DFT results

Formula  Symmetry  System  Functional  Result
trirutile Ta2VO6  -  (110)-oriented surface, terminated by 2 O over O  r²SCAN+U  Δz of surface O (positive away from the slab center) -0.07 Å
Sn3(P2O7)2  P21/c  (11-1)-oriented surface, terminated by O over SnO, P and SnO  DFT (r2SCAN)  Δz of surface O (positive away from the slab center) -0.62 Å
TcAl6  Cmcm  (110)-oriented surface, terminated by Al over 2 Al  DFT (r2SCAN)  Δz of surface Al (positive away from the slab center) -0.10 Å
Co4Ir5  Immm  (001)-oriented surface, terminated by a half layer of Ir over Co2Ir  DFT (r2SCAN)  Δz of surface Ir (positive away from the slab center) -0.10 Å
BaLaCuS3  Pnma  (101)-oriented surface, terminated by Ba over S, S and S  DFT (r2SCAN)  Δz of surface Ba (positive away from the slab center) -0.47 Å
Ag2PbO2  C2/c  (20-1)-oriented surface, terminated by a half layer of PbO2 over 2 Ag  DFT (r2SCAN)  Δz of surface Pb (positive away from the slab center) -0.26 Å
Cs2S2O6  P63mc  (10-10)-oriented surface, terminated by a half layer of Cs over O  DFT (r2SCAN)  Δz of surface Cs (positive away from the slab center) -0.29 Å
Co3Ga4  R-3m  (0001)-oriented surface, terminated by Ga over Co  DFT (r2SCAN)  Δz of surface Ga (positive away from the slab center) -0.04 Å
In3Se4  R-3m  (0001)-oriented surface, terminated by Se over In  r²SCAN+rVV10  Δz of surface Se (positive away from the slab center) 0.01 Å
LaTaO4  Cmc21  (110) surface, ending in O over La  DFT (r2SCAN)  Δz of surface O (positive away from the slab center) -0.10 Å
Ba2SbTeSe5  Cmc21  (100)-oriented surface, terminated by Ba2SbTeSe5 over Ba2SbTeSe5  r²SCAN+rVV10  Δz of surface Ba (positive away from the slab center) -0.38 Å; Δz of surface Te (positive away from the slab center) -0.12 Å; Δz of surface Sb (positive away from the slab center) 0.08 Å
MnP-type PdSi  -  (100)-oriented surface, terminated by Si over 2 Pd  DFT (r2SCAN)  Δz of surface Si (positive away from the slab center) -0.08 Å
Na3GaB4O9  P21/m  (120)-oriented surface, terminated by O over O, Na and B  DFT (r2SCAN)  Δz of surface O (positive away from the slab center) -0.77 Å
Mg2P2Se6  C2/m  (001)-oriented surface, terminated by 3 Se over P  r²SCAN+rVV10  Δz of surface Se (positive away from the slab center) 0.00 Å
BaNdInO4  P21/c  (001)-oriented surface, terminated by O over In  DFT (r2SCAN)  Δz of surface O (positive away from the slab center) 0.11 Å
Ca3V2O8  C2/m  (001)-oriented surface, terminated by Ca over 3 O  DFT (r2SCAN)  Δz of surface Ca (positive away from the slab center) -0.29 Å
YCrS3  Pnma  (100)-oriented surface, terminated by 2 S over Y  DFT (r2SCAN)  Δz of surface S (positive away from the slab center) -0.13 Å
P2Te2O9  Cc  (010)-oriented surface, terminated by O over Te  DFT (r2SCAN)  Δz of surface O (positive away from the slab center) 0.12 Å
TaVO4  I41md  (110)-oriented surface, terminated by 2 O over TaV  r²SCAN+U  Δz of surface O (positive away from the slab center) 0.06 Å
HfZrMnRh  P4mm  (100)-oriented surface, terminated by a half layer of HfZr over MnRh  DFT (r2SCAN)  Δz of surface Hf (positive away from the slab center) -0.17 Å; Δz of surface Zr (positive away from the slab center) -0.14 Å
Sc4IrZnGa2  R-3m  (0001)-oriented surface, terminated by a half layer of Zn over Sc  DFT (r2SCAN)  Δz of surface Zn (positive away from the slab center) -0.33 Å
RhPdP  Pnma  (101)-oriented surface, terminated by Pd over P  DFT (r2SCAN)  Δz of surface Pd (positive away from the slab center) -0.18 Å
Sc4Ir2Cu  R-3m  (01-12)-oriented surface, terminated by a half layer of Cu over 2 Sc  DFT (r2SCAN)  Δz of surface Cu (positive away from the slab center) -0.40 Å
Cs3(HSeO4)(SeO4)  P21/m  (001)-oriented surface, terminated by O over Cs  DFT (r2SCAN)  Δz of surface O (positive away from the slab center) 0.06 Å
AgAsSeS  Pm  (010)-oriented surface, terminated by a half layer of AsS over AgSe  DFT (r2SCAN)  Δz of surface As (positive away from the slab center) -0.33 Å; Δz of surface S (positive away from the slab center) -0.33 Å
Ag2NiRhO4  P2/m  (11-1)-oriented surface, terminated by 2 O over Ag2NiRh  DFT (r2SCAN)  Δz of surface O (positive away from the slab center) -0.11 Å
Ba3P2  I-42d  (001) surface, ending in 2 Ba over 2 P  r²SCAN+rVV10  Δz of surface Ba (positive away from the slab center) -0.19 Å
Bi2O2S  Pnnm  (110)-oriented surface, terminated by Bi over O  DFT (r2SCAN)  Δz of surface Bi (positive away from the slab center) -0.45 Å
Y2Bi2O7  P21  (10-1)-oriented surface, terminated by O over Bi  DFT (r2SCAN)  Δz of surface O (positive away from the slab center) -0.15 Å
alpha-NaFeO2-type SrHfN2  R-3m  (21-34)-oriented surface, terminated by SrHfN2 over SrHfN2  DFT (r2SCAN)  Δz of surface N (positive away from the slab center) -0.10 Å; Δz of surface Sr (positive away from the slab center) 0.29 Å; Δz of surface Hf (positive away from the slab center) -0.31 Å
Ca13Rh2  P-1  (10-3)-oriented surface, terminated by Ca (out of Ca13Rh2) over Ca12Rh2 (out of Ca13Rh2) and Ca13Rh2  DFT (r2SCAN)  Δz of surface Ca (positive away from the slab center) -0.05 Å
Hf4CoP  P4/mcc  (101)-oriented surface, terminated by 2 Hf over CoP  DFT (r2SCAN)  Δz of surface Hf (positive away from the slab center) -0.14 Å